Computed values

## BeZnTeSe [Pmc2$_{1}$]
PBEsol results
mean electronic dielectric constant ε$_{∞}$: 7.524
long-wavelength refractive index n$_{∞}$ averaged over polarisation directions: 2.743

## ordered In$_{0.6}$Ga$_{0.4}$P [C2]
PBEsol results
remark: doubtful
mean electronic dielectric constant ε$_{∞}$: 11.23
long-wavelength refractive index n$_{∞}$ averaged over polarisation directions: 3.351

## Ca$_{2}$BiSbO$_{6}$ [R$\bar{3}$]
PBEsol results
mean electronic dielectric constant ε$_{∞}$: 4.993
long-wavelength refractive index n$_{∞}$ averaged over polarisation directions: 2.234

## CsRbO [R3m]
LDA results
remark: doubtful
mean electronic dielectric constant ε$_{∞}$: 4.644
long-wavelength refractive index n$_{∞}$ averaged over polarisation directions: 2.155

## Ba$_{6}$Au$_{3}$Sb$_{2}$As [Immm]
PBEsol results
remark: doubtful
mean electronic dielectric constant ε$_{∞}$: 21.36
long-wavelength refractive index n$_{∞}$ averaged over polarisation directions: 4.621

## Sc$_{2}$MgS$_{4}$ thiospinel
PBEsol results
mean electronic dielectric constant ε$_{∞}$: 6.609
long-wavelength refractive index n$_{∞}$ averaged over polarisation directions: 2.571
birefringence Δn (n$_{e}$ − n$_{o}$): 0.000

## Sr4SbTe2Cl [I4/mmm]
PBEsol results
remark: doubtful
mean electronic dielectric constant ε$_{∞}$: 6.737
long-wavelength refractive index n$_{∞}$ averaged over polarisation directions: 2.596

## BaGaAlTe$_{4}$ [P4/nbm]
PBEsol results
remark: doubtful
mean electronic dielectric constant ε$_{∞}$: 8.387
long-wavelength refractive index n$_{∞}$ averaged over polarisation directions: 2.896

## MgSc$_{2}$GeO$_{6}$ [R3]
GAM results
mean electronic dielectric constant ε$_{∞}$: 4.177
long-wavelength refractive index n$_{∞}$ averaged over polarisation directions: 2.044

## Mg2ZnCdS3Se [Amm2]
PBEsol results
mean electronic dielectric constant ε$_{∞}$: 5.329
long-wavelength refractive index n$_{∞}$ averaged over polarisation directions: 2.308

## K$_{2}$PtBr$_{4}$ [P4/mmm]
PBEsol results
mean electronic dielectric constant ε$_{∞}$: 3.148
long-wavelength refractive index n$_{∞}$ averaged over polarisation directions: 1.774

## SrAg$_{2}$Te$_{2}$ [P$\bar{3}$m1]
N12 results
remark: doubtful
mean electronic dielectric constant ε$_{∞}$: 9.542
long-wavelength refractive index n$_{∞}$ averaged over polarisation directions: 3.089

## HfZr3O8 [P422]
PBEsol results
mean electronic dielectric constant ε$_{∞}$: 5.548
long-wavelength refractive index n$_{∞}$ averaged over polarisation directions: 2.355
birefringence Δn (n$_{e}$ − n$_{o}$): 0.050

## Li$_{4}$SnO$_{4}$ [Cmcm]
PBEsol results
mean electronic dielectric constant ε$_{∞}$: 3.358
long-wavelength refractive index n$_{∞}$ averaged over polarisation directions: 1.833

## Ba$_{3}$Be$_{3}$As$_{2}$PH$_{3}$ [R3]
PBEsol results
mean electronic dielectric constant ε$_{∞}$: 9.662
long-wavelength refractive index n$_{∞}$ averaged over polarisation directions: 3.108

## Sr$_{2}$CaO$_{3}$ [P$\bar{3}$m1]
HLE16 results
mean electronic dielectric constant ε$_{∞}$: 3.269
long-wavelength refractive index n$_{∞}$ averaged over polarisation directions: 1.808
birefringence Δn (n$_{e}$ − n$_{o}$): 0.001